* Ni<sub>2</sub>AsSb (space group P-6m2, hexagonal), at 8 GPa: MACE-MPA-0 (machine-learned potential) lowest optical-branch frequency at the BZ center (negative for an imaginary mode) 141.2 cm^-1
* TaReS<sub>2</sub>Se<sub>2</sub> (space group P3m1, trigonal): vdW-DF-C09 (remark: doubtful: it includes the strain energy of another functional's geometry) formation enthalpy -0.70 eV atom⁻¹
* InGa<sub>3</sub>Te<sub>2</sub>Se<sub>2</sub> (space group P3m1, trigonal): r2SCAN+rVV10 electron band mass 0.11 m₀
* GeSb<sub>2</sub>Se<sub>2</sub>Te<sub>2</sub> (space group R3m, rhombohedral), -1% uniaxial strain along [11-20]: rev-vdW-DF2 a-axis lattice constant 4.158 Å, c-axis length 40.12 Å, theoretical density 6.088 g/cm^3, average nearest-neighbor distance 2.871 Å, shortest Te–X distance (X in the first shell) 2.809 Å, maximum distance from Te to its first-shell neighbors 3.183 Å
* Co<sub>4</sub>GeSi<sub>3</sub> (space group R3, rhombohedral): PBE formation enthalpy -0.47 eV atom⁻¹
* BiSbTe<sub>3</sub>, 2D slab, +0.5% biaxial strain in its plane: LDA valence band maximum below the vacuum level 5.32 eV
* TaW2 (space group Fmmm): CHGNet 0.3.0 (machine-learned potential) atomic volume 16.8 A^3/atom
* Sc<sub>2</sub>AlGaO<sub>6</sub> (space group Cm, monoclinic), +2.4% biaxial strain in the (010) plane, other dimensions held: PBE (remark: doubtful) reciprocal of the direction-averaged inverse hole effective mass 3.105 m₀